A boron-on-carbon substitution (site 1 of 3) in Nb₂V₂C₃ in No. 160 (on 1 of 12 sublattice sites) was studied in DFT-PBEsol, where its substitution energy E_sub equals 0.5 eV.

Neutral antisite copper on the zinc sublattice in SrIrCuZn in No. 160 (32-atom supercell) was studied in HSE12s, where its average DOS within approximately ±0.4 eV of the Fermi level equals 0.344 states/eV per atom.

Within r2SCAN+rVV10, a (112̄0)-oriented Rh₃NiGa₂ surface in No. 164 (8.4 Å thick film) is found to have a total magnetic moment per atom of 0.3 Bohr magnetons per atom.

The neutral oxygen vacancy (next to 3 Y and 1 Zr) in Y₆ZrO₁₂ in No. 148 (38-atom supercell, referenced to the pure elements) was studied in DFT-HSE06 (remark: doubtful: it includes the strain energy of another functional's geometry), where its formation energy E_f equals -2.0 eV.